Computed values

Q: What does r2SCAN+rVV10 give for amorphous GeAsTeSe (atomic ratio Ge:As:Te:Se = 24:41:27:8) (remark: a learned potential made the glass; this method failed its lab check; its conductivities tend to be low)?
A: The Allen-Feldman thermal conductivity at 300 K is 0.149 W/(m K) and the thermal diffusivity at 300 K is 0.111 mm²/s.

Q: What does r2SCAN+rVV10 give for amorphous SiC:H (5 at.% Si, 58 at.% C and 37 at.% H, density 2.459 g/cm³) (remark: a learned potential made the glass; the glass is under strong stress; this method failed its lab check; its conductivities tend to be low)?
A: The Allen-Feldman thermal conductivity at 300 K is 1.28 W/(m K) and the thermal diffusivity at 300 K is 0.627 mm²/s.

Task: estimate the r2SCAN+rVV10 result for amorphous GeSbS (atomic ratio Ge:Sb:S = 17:33:50) (remark: a learned potential made the glass; this method failed its lab check; its conductivities tend to be low).
Answer: Allen-Feldman thermal conductivity at 300 K 0.165 W/(m K) and thermal diffusivity at 300 K 0.119 mm²/s

Task: estimate the r2SCAN+rVV10 result for amorphous GeSbSeS (atomic ratio Ge:Sb:Se:S = 10:28:52:10) (remark: a learned potential made the glass; this method failed its lab check; its conductivities tend to be low).
Answer: Allen-Feldman thermal conductivity at 300 K 0.154 W/(m K) and thermal diffusivity at 300 K 0.119 mm²/s